We ran rev-vdW-DF2 on an adlayer of dmap on Ni/Si-terminated NiSi(111) (1.16 nm² cell, dmap: 1-dimethylamino-2-propoxide) and found that its work function (3.5 per nm²) is 3.23 eV, its mean Bader charge per adsorbate (3.5 per nm²) is -0.83 e, its work function (4.3 per nm²) is 3.01 eV and its mean Bader charge per adsorbate (4.3 per nm²) is -0.82 e.

When an EtCp adlayer on Al/Co-terminated CoAl(110) (supercell area of 1.6 nm²) is calculated with rev-vdW-DF2 (remark: lies above a mixture of thinner and denser layers in rev-vdW-DF2), the work function (3.1 per nm²) is 3.73 eV and the mean Bader charge per adsorbate (3.1 per nm²) is -0.95 e.

When a freestanding 3.04-nm-thick (110)-oriented thin film of cubic nickel monoaluminide [Pm-3m, #221] (15 atomic layers thick, top surface covered by an ordered fluorine overlayer at 8.6 atoms nm⁻²) is calculated with RPBE on rescaled r²SCAN geometries (remark: this method missed its lab check on elements' work functions), the work function (mean of the top and bottom faces) is 4.88 eV.

We ran r²SCAN+rVV10 on a full inhibitor layer of trimethylamine (bound by NMe3 → C3H8N* + ½ H2) on clean Ru(0001) (A = 1.57 nm², θ = 3.2 molecules nm⁻²) and found that its work function is 2.68 eV.

When Al(110) + 8.9 Br/nm² (adsorbed on the bare surface) (0.90 nm² supercell) is calculated with rev-vdW-DF2//r²SCAN+rVV10 (remark: a rebuilt layer, which a real surface needn't reach; r2SCAN+rVV10 missed its lab check on level shifts), the work function is 5.58 eV and the change in work function from the unmodified surface is 1.32 eV.

We ran PBEsol on rescaled r²SCAN geometries on a freestanding nanowire (growth direction [10-10], diameter 0.99 nm) of hexagonal tantalum mononitride [P-6m2, #187] (36 atoms per unit cell, composition Ta18N18) (remark: this method missed its lab check on elements' work functions) and found that its work function is 4.17 eV.

When a freestanding nanowire (growth direction [100], diameter 1.25 nm) of tetragonal niobium arsenide [I41md, #109] (24 atoms per unit cell, composition Nb12As12) is calculated with r2SCAN meta-GGA (remark: this method missed its lab check on elements' work functions; partly reconstructed from the ideal cut; magnetic here, unlike the bulk, perhaps spuriously), the work function is 4.40 eV.

When a freestanding 2.24-nm-thick (110)-oriented thin film of cubic tungsten [Im-3m, #229] (10-layer slab) is calculated with r2SCAN meta-GGA (remark: this method missed its lab check on elements' work functions), the work function is 4.85 eV.

We ran r²SCAN+rVV10 on an epitaxial Re film lattice-matched in plane to the bare TiC(100) substrate (film thickness 1 ML) and found that its work function is 4.32 eV, its shortest distance from the first layer to substrate C is 1.91 Å, its Bader charge per atom of the first layer is -0.02 e, its magnitude of the top layer's Hirshfeld spin moment per atom is 0.58 μB and its top layer's d-band centre relative to the Fermi level is -0.50 eV.

When pseudomorphic Fe on bare TiN(100) (3 monolayers) is calculated with r²SCAN+rVV10, the work function is 4.02 eV, the shortest distance from the first layer to substrate N is 1.92 Å, the Bader charge per atom of the first layer is 0.05 e, the magnitude of the top layer's Hirshfeld spin moment per atom is 3.26 μB and the top layer's d-band centre relative to the Fermi level is -1.48 eV.

We ran r²SCAN+rVV10 on an epitaxial Co film lattice-matched in plane to the bare MgO(100) substrate (3-ML overlayer) and found that its work function is 4.39 eV, its shortest distance from the first layer to substrate O is 2.08 Å, its Bader charge per atom of the first layer is 0.00 e, its magnitude of the top layer's Hirshfeld spin moment per atom is 2.04 μB and its top layer's d-band centre relative to the Fermi level is -1.57 eV.

When an adlayer of acac on Si-terminated CoSi2(111) (1.12 nm² cell, acac: acetylacetonate) is calculated with rev-vdW-DF2, the work function (0.9 per nm²) is 3.92 eV, the mean Bader charge per adsorbate (0.9 per nm²) is -1.02 e, the work function (1.8 per nm²) is 3.26 eV, the mean Bader charge per adsorbate (1.8 per nm²) is -1.08 e, the work function (2.7 per nm²) is 2.87 eV and the mean Bader charge per adsorbate (2.7 per nm²) is -1.17 e.

When Re lattice-matched in-plane to an Ag(111) substrate (3-ML overlayer) is calculated with r²SCAN+rVV10, the work function is 4.85 eV, the shortest distance from the first layer to substrate Ag is 2.88 Å, the Bader charge per atom of the first layer is 0.00 e, the magnitude of the top layer's Hirshfeld spin moment per atom is 0.00 μB and the top layer's d-band centre relative to the Fermi level is -0.44 eV.

We ran RPBE//r²SCAN+rVV10 on initially bare Mo(110), after adsorbing 21.5 H per nm² (0.84 nm² cell) (remark: r2SCAN+rVV10 missed its lab check on level shifts) and found that its work function is 4.75 eV and its change in work function from the unmodified surface is 0.37 eV.

When nitrogen adatom layer on the silicon-terminated Mo5Si3(110) surface (supercell area of 1.01 nm²) is calculated with rev-vdW-DF2, the work function (1.0 per nm²) is 4.98 eV and the mean Bader charge per adsorbate (1.0 per nm²) is -1.52 e.

We ran r²SCAN+rVV10 on an inhibitor layer of 1,2-ethanedithiol (bound by ethanedithiol → C2H5S2* + ½ H2) on bare TiN(100) (1.78 nm² cell, 0.6 molecules per nm²) and found that its work function is 3.12 eV.